Computed values

[r2SCAN+rVV10] NiMo₃Te₃ [#11]: heat of formation = -0.01 eV/atom
[r2SCAN+rVV10] ditin trioxide [#14]: heat of formation = -1.74 eV/atom